Computed values

With CCSD(T)//ωB97X-D3(BJ), we obtain for the gas-phase dissociation BCl2(NEtMe) → BCl2 + NEtMe (remark: not checked against measurements) a ΔE_diss(0 K) of 5.39 eV.